AlIn2N3 (P3m1), neutral F in an interstitial position, 36-atom supercell, referenced to the pure elements by SevenNet-l3i5+D3(BJ) (machine-learned potential) => formation energy -2.21 eV
ZnAg3 (P63/mmc), neutral Zn-on-Ag antisite, 24-atom cell, Ag-rich by DFT-PBEsol => formation energy 0.08 eV